DFT results

Compound, Space group, expt., Theory, Remark, Result
PaHTe, P-6m2, -, r2SCAN, -, density of states at the Fermi level with spin-orbit coupling 0.25 per eV per atom
ordered Cs0.125Rb0.5K0.375F, R-3m, -, r2SCAN, -, volume per atom 21.7 Å³/atom
AlIr2Mg, Fm-3m, -, r2SCAN, -, bulk modulus 208 GPa
IrEuRbH6, F-43m, -, r2SCAN, -, E_above_hull 10 meV/atom; E_coh 3.24 eV per atom; mass per unit volume 5.94 g/cm^3; formation enthalpy with spin-orbit coupling -0.564 eV per atom
In3Ru2Ce3, C2/m, -, r2SCAN, -, volume per atom 24.6 Å³/atom
AgNaGeBr4, Imma, -, r²SCAN+rVV10, -, calculated band gap Eg 2.54 eV
InTi2C, P63/mmc, -, r2SCAN, -, 2p orbital population per C atom (occupied states) 3.4; centroid of the occupied C 2p PDOS (EF = 0) -3.49 eV
C16H18CdN12O2S2, P-1, -, r²SCAN+rVV10, -, nearest-neighbour O–H distance 0.98 Å; nearest-neighbour N–H distance 1.01 Å; nearest-neighbour C–H distance 1.08 Å; nearest-neighbour C–N distance 1.18 Å; nearest-neighbour C–S distance 1.63 Å; nearest-neighbour Cd–N distance 2.28 Å
Zr3BSe2, Fddd, -, r2SCAN, -, density of states at the Fermi level 0.26 per eV per atom
TiPdP, Pnma, -, r2SCAN, -, formation energy -0.98 eV per atom
AlS2H, Pm, -, r²SCAN with spin–orbit coupling, -, valence-band spin splitting 22 meV; spin-orbit-induced spin splitting in the conduction band 0.00 meV
Au4CuMg2Ca, R-3m, -, r2SCAN, -, nearest-neighbour Cu–Au distance 2.60 Å; nearest-neighbour Mg–Au distance 2.73 Å; nearest-neighbour Ca–Au distance 3.10 Å
Li2NpO4, Pnma, Li2NpO4 (phase not stated): formation enthalpy -1828.2 kJ/mol (298.15 K), r2SCAN, -, E_above_hull 0.0 meV/atom; E_coh 5.48 eV per atom; mass per unit volume 6.54 g/cm^3; formation enthalpy with spin-orbit coupling -2.815 eV per atom
SnRh2K2O6, C2/m, -, r2SCAN, -, effective mass mn* for electrons 19° away from the a axis 1.6 mₑ; effective electron mass in the b direction 1.9 mₑ; electron effective mass in a direction tilted 19 degrees from the perpendicular to the ab plane 7.6 mₑ
YV2Ir2, I4/mmm, -, r2SCAN, -, formation energy -0.66 eV per atom
ScCoCuSi2, I-4m2, -, r2SCAN, -, "Drude plasma frequency 4.34 eV; rms band velocity at the Fermi level 5.81 ×10⁵ m/s; resistivity–mean free path product (ρλ) 16.5 ×10⁻¹⁶ Ω m²; minimum plasma frequency 3.99 eV; ωp,max 4.96 eV; product of bulk resistivity and mean free path (ρ0λ) along the optimal axis 12.9 ×10⁻¹⁶ Ω m²"
SnGa8Zn2, Cmmm, -, r2SCAN, -, free-carrier plasma energy without interband screening 6.19 eV; minimum unscreened plasma energy over polarizations 5.90 eV; lowest bulk plasmon energy 13.34 eV; negative of the ratio of the real to the imaginary part of the permittivity at 633 nm 0.99; solar energy absorption of an opaque layer 21 %; visible light transmittance of a 10 nm film 13 %
ZnNi4Sr2Sb3, P-4m2, -, r2SCAN, -, imaginary part of the interband dielectric function at 0.5 eV 36; imaginary part of the interband dielectric function at 0.75 eV 27; imaginary part of the interband dielectric function at 1 eV 23; imaginary part of the interband dielectric function at 1.25 eV 18; imaginary part of the interband dielectric function at 1.5 eV 16; imaginary part of the interband dielectric function at 2 eV 12
LaNi3As2, C2/m, -, r2SCAN, -, ρλ along the worst axis 24.9 ×10⁻¹⁶ Ω m²
ZrMgSb2, P-3m1, -, r²SCAN+rVV10, -, 4d orbital population per Zr atom (occupied states) 3.0; centroid of the occupied Zr 4d PDOS (EF = 0) -2.52 eV; 5s orbital population per Sb atom (occupied states) 1.7; centroid of the occupied Sb 5s PDOS (EF = 0) -9.52 eV; 5p orbital population per Sb atom (occupied states) 4.1; centroid of the occupied Sb 5p PDOS (EF = 0) -2.72 eV
UOIBr, Pc, -, r²SCAN+rVV10, -, calculated direct band gap 0.48 eV; calculated band gap in the presence of spin-orbit coupling 0.33 eV
Sc5Mg2Cu2In, P4/mbm, -, r2SCAN, -, ratio of absorption cross-section to particle volume for a small sphere suspended in water at wavelengths of 400 to 700 nm 22 μm²/μm³; ratio of absorption cross-section to particle volume for a small sphere suspended in water at wavelengths of 700 to 1350 nm 7.0 μm²/μm³
AgPt2Ca4, R-3m, -, r2SCAN, -, nearest-neighbour Ca–Pt distance 3.00 Å; nearest-neighbour Ca–Ag distance 3.08 Å
ZnAuSrSi2, I-4m2, -, r2SCAN, "metallic, and in good metals electrons carry most of the heat", electronic thermal conductivity κe at 300 K estimated using the Wiedemann-Franz law 42 W m-1 K-1; K/G 1.68; longitudinal acoustic velocity 4.68 km s⁻¹; transverse sound velocity 2.70 km s⁻¹; vm 3.00 km s⁻¹; Debye temperature (ΘD) 333 K; glass limit of κ_lat 0.78 W m-1 K-1
Ga2CaSr2, P4/mbm, -, r2SCAN, -, local magnetic moment on Ca 0.05 μ_B
SmNd2Tl3Se6, C2/m, -, r²SCAN+rVV10, -, hole effective mass perpendicular to the ab plane 0.19 mₑ; effective mass of holes in the a direction 0.39 mₑ; b-axis hole effective mass 0.39 mₑ
Fe5Co, Cmmm, -, r2SCAN, -, mean Bader basin volume V_Bader of Fe 11.5 Å3; mean Bader basin volume V_Bader of Co 12.0 Å3
CoFe7, Pmmm, -, r2SCAN, -, nearest-neighbour Fe–Co distance 2.44 Å; nearest-neighbour Fe–Fe distance 2.46 Å
Ga2PdRhSr, P4/nmm, -, r2SCAN, -, imaginary part of the interband dielectric function at 3 eV 7.7; imaginary part of the interband dielectric function at 5 eV 3.7
NpLiCsO3, Cmcm, -, r²SCAN shifted to the HSE06 gap, -, threshold energy for direct absorption of 1 per micrometer 2.97 eV; calculated offset of the absorption onset above the band gap 0.04 eV; threshold energy for direct absorption of 10 per micrometer 3.07 eV; direct absorption coefficient at 589 nm 0.00 per μm; ideal PCE at 0.5 μm absorber thickness (direct transitions only) 5.0 %
AgPtScY, P4mm, -, r2SCAN, -, mean Bader basin volume V_Bader of Y 15.7 Å3; mean Bader basin volume V_Bader of Sc 11.1 Å3; mean Bader basin volume V_Bader of Pt 28.3 Å3; mean Bader basin volume V_Bader of Ag 27.3 Å3
In2ZnPt2PdHf3, Amm2, -, r2SCAN, -, volume per atom 18.4 Å³/atom